Ru3 Si2 Th1 (space group P6/mmm, No. 191) / PBEsol / mass density 10.18 g/cm^3 / energy above the convex hull of competing phases 47 meV atom⁻¹ / electronic density of states at the Fermi level N(EF) 0.68 per eV per atom
CaSc4Au5 (space group P4/mmm) / r²SCAN / mass density 9.94 g/cm^3 / energy above the convex hull of competing phases 8 meV atom⁻¹ / cohesive energy 4.38 eV/atom / electronic density of states at the Fermi level N(EF) 0.56 per eV per atom
zirconium tin carbide MAX phase / r²SCAN / mass density 7.19 g/cm^3 / cohesive energy 6.44 eV/atom / electronic density of states at the Fermi level N(EF) 0.39 per eV per atom [measured: density = 7.16 g/cm³]
Cs2KSbBr6 (space group Fm-3m) / r²SCAN+rVV10 / mass density 3.80 g/cm^3 / energy above the convex hull of competing phases 44 meV atom⁻¹ / cohesive energy 2.92 eV/atom